First-principles data

Compound & Space group & Case & Theory & Remark & Result \\
\hline
Hf2Pd9Sn & P4/mmm & Hf-site Zr, site fraction 1/4 & r2SCAN+SOC & - & DOS within ~0.4 eV of E_F 0.170 states/eV per atom \\
α-dirubidium telluride & - & (010) surface, d_slab = 11.0 Å & hybrid DFT (HSE06) & - & mean nearest-neighbour distance 3.534 Å; film thickness t from the outermost nuclear positions 9.186 Å; shortest interatomic distance 3.486 Å \\
BaAu2SnSeS3 & P1 & - & DFT (PBEsol) & - & ΔH_f -0.74 eV atom⁻¹ \\
YMnAl3 & Pm-3m & - & SCAN & - & calculated E_gap 0.00 eV \\
TiCu2Al & P63/mmc & (10-10) surface, d_slab = 10.6 Å & DFT (LDA) & - & work function φ 4.12 eV \\
D019 MoIr3 & - & Ir-site Mn, site fraction 1/18 & DFT (r2SCAN) & - & DOS within ~0.4 eV of E_F 0.553 states/eV per atom \\
NiSi2P3 & Imm2 & (100) surface, d_slab = 3.5 Å & DFT (PBEsol) & - & surface energy σ 0.85 J/m² \\
Hf2Nb7C6 & P1 & - & hybrid DFT (HSE06) & doubtful: it includes the strain energy of another functional's geometry & mixing enthalpy with respect to R-3m Hf3C2 and R-3m Nb3C2 -21.31 meV/atom \\
Pd5S2 & C2/c & (001) surface, d_slab = 10.7 Å & DFT (r2SCAN) & - & work function φ 5.16 eV \\
Mg2Au9 & C2/m & - & DFT (r2SCAN) & - & lattice parameter a 14.87 Å; length of lattice vector b 4.095 Å; c-axis lattice parameter 6.520 Å; crystal density 15.84 g/cm^3; mean nearest-neighbour distance 2.863 Å; β (conventional cell) 105.8 ° \\
L12 TaRh3 & Pm-3m & (111) surface, 8.9 Å film & DFT (PBEsol) & - & DOS within ~0.2 eV of E_F 1.003 states/eV per atom \\
Na2CdSTe & P3m1 & - & DFT (LDA) & doubtful: it includes the strain energy of another functional's geometry & ΔH_f -0.87 eV atom⁻¹ \\